Calculated properties

Calculations on Co2PdNb4S12 (C2/m) with r2SCAN meta-GGA yield an E_f of -1.0 eV/atom. With r2SCANh, we obtain for Ca15SnGe16O48 (Cm, no. 8) an E_f of -2.4 eV/atom. Calculations on Y3Ru2Au (P4/mmm, no. 123) with r2SCAN meta-GGA yield an E_f of -0.6 eV/atom. With r2SCAN meta-GGA, we obtain for TaPd5 (C2/m, no. 12) an E_f of -0.4 eV/atom. With r2SCANh, we obtain for Zn26GeS27 (F-43m) an E_f of -1.0 eV/atom. With r2SCAN+rVV10, we obtain for monoclinic aluminium niobate an E_f of -3.1 eV/atom. Calculations on Ag2BeSiTe4 (I-4, no. 82) with r2SCAN+rVV10 yield an E_f of -0.2 eV/atom. With r2SCAN meta-GGA, we obtain for MoIr2 (Cmcm, no. 63) an E_f of -0.3 eV/atom. Calculations on NbFe3Ni12 (Im-3m) with r2SCAN meta-GGA yield an E_f of -0.1 eV/atom. With DFT (PBEsol), we obtain for CuAl7Ti8N16 (P-1, no. 2) an E_f of -1.4 eV/atom. With r2SCAN meta-GGA, we obtain for Y10RhAl3 (P63/mmc, no. 194) an E_f of -0.4 eV/atom. Calculations on SrSn3Se4 (R-3m, no. 166) with r2SCAN+rVV10 yield an E_f of -0.9 eV/atom.